First-principles data

Compound & Space group & Functional & Result \\
\hline
Cl5PuRb2 & Pnma & r2SCAN+U & field gradient Vzz (Rb) -1.99 ×10²¹ V/m²; field gradient's asymmetry (Rb) 0.99; quadrupole coupling size (Rb) 6.43 MHz; highest NQR line (Rb) 3.71 MHz \\
MgAu2In & P2/m & r2SCAN & field gradient Vzz (Mg) 0.44 ×10²¹ V/m²; field gradient's asymmetry (Mg) 0.01; quadrupole coupling size (Mg) 2.14 MHz; highest NQR line (Mg) 0.641 MHz; field gradient Vzz (In) -6.45 ×10²¹ V/m²; field gradient's asymmetry (In) 0.03 \\